RPBE gives sulfur diffusion along the Σ=5 (001) twist boundary of face-centred cubic Cu (remark: the same calculation in r2SCAN missed its lab check; may depend on the cell's width) a Q along [310] (formation + migration) of 0.55 eV, a Q along [1̄30] (formation + migration) of 0.55 eV, a change in diffusion activation energy from bulk to boundary (direction of lowest activation energy) of -0.73 eV and a segregation-corrected activation energy difference, Q_gb + E_seg − Q_bulk (easiest direction) of -1.31 eV. r2SCAN on HSE06 geometries predicts that the vacancy-sulfur pair (V_Ga–S_O) in beta-gallium(III) oxide (charge state 0, S = 1/2, at the Ga site coordinated by 4 O (mean bond length 1.84 Å) and the O site coordinated by 3 Ga (mean bond length 1.87 Å), approximately C1 symmetry) (remark: a lower, rearranged state exists) has a N↑ − N↓ summed over all Ga atoms of 0.03 electrons, a N↑ − N↓ summed over all O atoms of 0.43 electrons and a N↑ − N↓ summed over all S atoms of 0.53 electrons. HSE06 on r2SCAN geometries predicts that an O atom (bonded to 2 In and 2 Zn; 3.45 Å from the defect) at an O vacancy holding one H (charge +1; as H on metal; the missing O was bonded to 1 In and 3 Zn; nearest metals Zn at 1.8 Å, Zn at 1.8 Å, Zn at 2.0 Å, In at 2.4 Å and Ga at 3.6 Å) in amorphous In-Ga-Zn oxide (In:Ga:Zn = 1:1:4) (remark: such values missed their lab check; a learned potential made the glass; the sign means little, as η is near 1) has a ¹⁷O quadrupole coupling C_Q (eQV_zz/h) of -2.82 MHz. HSE06 on r2SCAN+rVV10 geometries gives wurtzite GaN with Mg on 16.7% of the cation sites and Sn on 16.7% of the cation sites (stress-free, one quasi-random Ga32Mg8Sn8N48 cell, lowest unconstrained path found for polarization reversal in 48 formula units) a calculated bandgap energy (at the transition state) of 1.88 eV. RPBE on rescaled r2SCAN geometries gives an extra Cl atom in amorphous Ta50C25N25 (in one cell, at the highest saddle of the easiest endless path, with nearby atoms Ta 2.29, Ta 2.32, C 2.40, Ta 2.41, C 2.54, C 2.59, N 2.59, C 2.62 Å away, without zero-point energy) (remark: not checked against measurements; a site's energy may be too low, if the glass itself settled; a most stable site has a host atom moved to another place, and a lower one may have been missed; for H in metallic glasses such barriers are mostly above the measured ones; a learned potential made the glass) a diffusivity activation energy (E_a) of 4.24 eV. r2SCAN ΔSCF on r2SCAN+rVV10 geometries predicts that a Cl atom (in Cl2Zr; bonded to Zr, and to Ga of the surface) of the adsorbed product of the step O-H* + O-ZrCl3* → (O)2ZrCl2* + HCl (earlier: ZrCl4 binds at O-H and loses Cl as HCl) on amorphous InGaZnO₄ with 6.9 OH groups/nm² (coverage = 0.86/nm2) (remark: its lab check passed, but had no case like this; one small patch, and a learned potential made the glass; the surface is metastable, as it has a lower form; the product may have lower forms) has a Cl 2p3/2 binding energy (referenced to the vacuum level of the adsorbate-free surface, calibrated to one measured line) of 203.35 eV. r²SCAN gives AlAs (F-43m) with Se on 6.25% of the As sites (1.4×10²¹ cm⁻³) (periodic array of neutral dopants, at the undoped r2SCAN lattice, no spin-orbit coupling) (remark: not checked against measurements) an rms electron–impurity matrix element times supercell volume at momentum transfer 1.11 Å⁻¹, 0.00 eV from the band edge of 49 eV Å³. HISS predicts that a regular Al–O bond near the Al₂SiO₅/GaN(0001) interface (1.4 Å into the amorphous Al2SiO5 from interface 1, the Ga face, (0001), of GaN against Al2SiO5, total charge 0, reaction: among the atoms of Al-O + HF, a step that breaks O-H, O-Al, O-Al, Al-F, Al-O and Al-F and forms O-H, Al-O, Al-F and Al-O) (remark: one path at one site in one model; an end point may not be fully relaxed; the path dips below its end; not checked against measurements) has a reaction energy (negative = exothermic) of 0.51 eV.